When IrZn8 in I4/mmm is calculated with DFT-r2SCAN, the atomic volume is 14 Å³ per atom.